First-principles data

formula  system  method  result
180° ferroelectric domain wall parallel to (010) in the polar orthorhombic (Pca2_1) phase of HfO$_{2}$  with the tetragonal pattern reversed and the polar layers shifted by half a cell, strained across the polar axis by 0% along a and -3% along b  r²SCAN+rVV10  mean Hf bond length inside a domain 2.131 Å; mean bond length d$_{av}$ of Hf in the domain-wall layer 2.132 Å; mean Hf bond length at the transition state for domain-wall motion 2.177 Å
180° ferroelectric domain wall parallel to (010) in the polar orthorhombic (Pca2_1) phase of Hf$_{0.5}$Zr$_{0.5}$O$_{2}$  with the tetragonal pattern kept and the polar layers in register, cations ordered in planes that alternate along c  r²SCAN+rVV10  mean Hf bond length inside a domain 2.144 Å; mean Zr bond length inside a domain 2.159 Å; mean bond length d$_{av}$ of Hf in the domain-wall layer 2.156 Å; mean bond length d$_{av}$ of Zr in the domain-wall layer 2.183 Å; mean Hf bond length at the transition state for domain-wall motion 2.150 Å; mean Zr bond length at the transition state for domain-wall motion 2.162 Å